formula	case	method	remark	result
amorphous SiO2 with 4.1 F per nm²	etch step (*O)SiF3 + ClF3(g) → *OClF2 + SiF4(g) (ClF3 breaking the last Si-O back bond; once the site has reacted with 2 HF), at the Si that starts bonded to F at 1.56, F at 1.57, F at 1.57 and O at 1.60 Å, whose 1.60 Å bond breaks, 1.45 nm² cell	r2SCAN+rVV10	one patch of a glass that a learned potential made; one site of one small amorphous model; the surface is metastable, as it has a lower form	zero-point correction to the activation barrier (from the adsorbed state) 0.02 eV; zero-point correction to the transition-state energy (relative to the separated reactants) 0.04 eV; zero-point correction to the adsorption energy before reaction 0.02 eV; zero-point correction to the reaction energy (from the separated reactants to the separated products) 0.01 eV
otherwise clean Ge(111)-2×2 with adatoms	reaction CH3* + H* → CH4(g) (recombinative desorption) at an adatom and the nearest rest atom (Ge-CH3 and Ge-H), 1.66 nm² cell	r2SCAN+rVV10	-	zero-point correction to the activation barrier -0.09 eV; zero-point correction to the reaction energy (to the separated products) 0.02 eV